Simulation summary

formula	symmetry	case	method	remark	result
Ge2Si3Sn	Cm, no. 8	substitutional P on the Ge site (PGe) (next to 1 Ge, 1 Si and 2 Sn), on 1 of 12 sublattice sites	r2SCAN	-	lattice constant a 13.34 Å; lattice parameter b 4.004 Å; unit-cell parameter c 5.712 Å; ⟨d_NN⟩ (dopant site, 4-fold coordination) 2.484 Å; ΔV/V (per-atom volumes) -0.723 %
(100) dinickel silicide surface	P4/nmm, no. 129	d_slab = 8.5 Å	LDA	doubtful: it includes the strain energy of another functional's geometry	E_surf 2.2 J/m^2
Sc6Ga2N	Fm-3m	(111) surface, 10.0 Å film	r²SCAN+rVV10	-	E_surf 1.5 J/m^2
(0001) Ag6Al surface	R-3, no. 148	d_slab = 9.3 Å	r²SCAN+SOC	-	calculated bandgap energy 0.0 eV
Br6CsMnSc	P312, no. 149	-	PBEsol	-	volume per atom 36 Å^3/atom
CrPd8	I4/mmm, no. 139	-	PBEsol	not the ground state	lattice constant a 8.189 Å; unit-cell parameter c 3.844 Å; density 11.64 g/cm³; average nearest-neighbour interatomic distance 2.691 Å; shortest interatomic distance d_min 2.680 Å
BaIr2PdGa4	R-3m	neutral Pd vacancy, 32-atom cell	WC	-	electronic DOS in a window of about ±0.4 eV centered on the Fermi energy 0.409 states/eV per atom
CuRhSi2Zr	I-4m2, no. 119	-	HSE06	-	calculated bandgap energy 0.0 eV
(010) PdZn5 surface	Cmmm, no. 65	d_slab = 5.8 Å	r²SCAN+SOC	doubtful	electronic DOS in a window of about ±0.2 eV centered on the Fermi energy 0.375 states/eV per atom
Sr4RhAg2	C2/m	(110) surface, 8.8 Å film	r2SCAN	-	WF 2.4 eV
Zr4RuAlC2	P-6m2	N substituting for C, 1 in 8	PET-MAD-S 1.6 (machine-learned potential)	-	substitution energy E_sub -2.0 eV
AlCoRh2	P3m1, no. 156	-	PBEsol	without LO-TO splitting	highest-frequency Γ mode without LO–TO splitting 362 cm⁻¹
boron monoselenide	R3m, no. 160	2D form, 2 layers thick	TASK	-	calculated minimum vertical band gap 3.753 eV
C4Hf2NbSi	Pmc2_1, no. 26	neutral Hf vacancy defect (VHf) (site 1 of 2), 32-atom simulation cell, with respect to the elemental phases	r2SCAN	-	formation enthalpy 5.2 eV
Co5Rh2Ru3	P3m1, no. 156	-	MACE-MPA-0 (machine-learned potential)	-	bulk elastic modulus 234 GPa
PbGe2F6	C2/m	neutral Pb interstitial, 36-atom cell, from the pure elements	PBEsol	-	formation enthalpy 3.0 eV